DFT results

Formula  Case  Functional  Remark  Result
bare Mo(110)  Si atom (bonded to 4 Mo of the surface) of reacted SiI4 (split into Si (on Mo) and 4 × I (on Mo)), coverage 0.89 per nm²  RPBE ΔSCF on r2SCAN+rVV10 geometries  not checked against measurements; other products may be lower  core-level Si 2p3/2 binding-energy shift (relative to Si bonded to 4 I in gaseous SiI4, after adding the adsorbate-free surface's work function) -5.79 eV
clean monoclinic HfO2(001) slab  Si atom (bonded to N and 3 C; Si-N 1.72 Å, Si-C 1.85 to 1.93 Å) of intact adsorbed SiMe3(NHSiMe3), at a coverage of 0.95/nm²  PBEsol ΔSCF on r2SCAN+rVV10 geometries  not checked against measurements; the surface is metastable, as it has a lower form; at best metastable, as a reacted form is lower; a bond of the surface opens  core-level Si 2p3/2 binding-energy shift (relative to Si bonded to N and 3 C in gaseous SiMe3(NHSiMe3)) 0.33 eV
clean (110) surface of tungsten  Si atom (bonded to 3 Cl and Si; one of 2 alike) of intact adsorbed Si2Cl6, at a coverage of 0.88/nm²  PBEsol ΔSCF on r2SCAN+rVV10 geometries  not checked against measurements; at best metastable, as a reacted form is lower  core-level Si 2p3/2 binding-energy shift (relative to Si bonded to 3 Cl and Si in gaseous Si2Cl6, after adding the adsorbate-free surface's work function) -1.72 eV
bare Al(111)  Si atom (bonded to 2 N and 2 C) of intact adsorbed SiMe2(NMe2)2, coverage 0.91 per nm²  r2SCAN ΔSCF on r2SCAN+rVV10 geometries  not checked against measurements; the hole is probably overscreened in this small cell  core-level Si 2p3/2 binding-energy shift (relative to Si bonded to 2 N and 2 C in gaseous SiMe2(NMe2)2, after adding the adsorbate-free surface's work function) 0.34 eV; final-state (screening) part of the Si 2p3/2 shift (relative to Si bonded to 2 N and 2 C in gaseous SiMe2(NMe2)2, after adding the adsorbate-free surface's work function) -1.53 eV
Ru(0001) with 1 ML of H in fcc sites  Si atom (in a molecule with no bond to the surface; bonded to 2 N and 2 C) of intact adsorbed SiMe2(NMe2)2, at a coverage of 0.99/nm²  PBEsol ΔSCF on r2SCAN+rVV10 geometries  not checked against measurements; at best metastable, as a reacted form is lower; the hole is probably overscreened in this small cell  core-level Si 2p3/2 binding-energy shift (relative to Si bonded to 2 N and 2 C in gaseous SiMe2(NMe2)2, after adding the adsorbate-free surface's work function) -0.22 eV
bare (0001)-oriented β-Si3N4 surface  Si atom (in SiH2; bonded to 2 H, and to N and Si of the surface) of reacted Si2H6 (split into SiH2 (on N and Si), H (on Si) and SiH3 (on N and Si)), at a coverage of 0.67/nm²  r2SCAN ΔSCF on r2SCAN+rVV10 geometries  not checked against measurements; the surface is metastable, as it has a lower form; other products may be lower  core-level Si 2p3/2 binding-energy shift (relative to Si bonded to 3 H and Si in gaseous Si2H6) -0.35 eV; initial-state part of the Si 2p3/2 shift (relative to Si bonded to 3 H and Si in gaseous Si2H6) 1.10 eV; final-state (screening) part of the Si 2p3/2 shift (relative to Si bonded to 3 H and Si in gaseous Si2H6) -1.45 eV
α-cristobalite SiO2(101) with 4.9 single silanols per nm²  Si atom (in C6H18SbSi2Sn; bonded to 3 C and Sb; one of 2 alike) of the adsorbed product of the step O-SnCl* + Sb(SiMe3)3 → O-Sn(Sb(SiMe3)2)* + SiMe3Cl (earlier: SnCl2 binds at O-H and loses Cl as HCl), coverage 0.61 per nm²  PBEsol ΔSCF on r2SCAN+rVV10 geometries  not checked against measurements; the product may have lower forms; less sure, as electrons probably drifted into a level that the hole pulls down  core-level Si 2p3/2 binding-energy shift (relative to Si bonded to 3 C and Sb in gaseous Sb(SiMe3)3) -0.16 eV
amorphous Al2O3 with 7.2 F per nm²  Si atom (bonded to 2 H and 2 I) of intact adsorbed SiH2I2, coverage 0.90 per nm²  r2SCAN ΔSCF on r2SCAN+rVV10 geometries  not checked against measurements; one small patch, and a learned potential made the glass; the surface is metastable, as it has a lower form  core-level Si 2p3/2 binding-energy shift (relative to Si bonded to 2 H and 2 I in gaseous SiH2I2) 0.09 eV; initial-state part of the Si 2p3/2 shift (relative to Si bonded to 2 H and 2 I in gaseous SiH2I2) 0.84 eV; final-state (screening) part of the Si 2p3/2 shift (relative to Si bonded to 2 H and 2 I in gaseous SiH2I2) -0.75 eV